Calculated properties

| formula | space group | system | method | work function φ [eV] |
|---|---|---|---|---|
| cobalt niobium germanide (CoNbGe2) | P4/nmm, No. 129 | (101) surface plane, 13.5 Å film | DFT-PBEsol | 4.7 |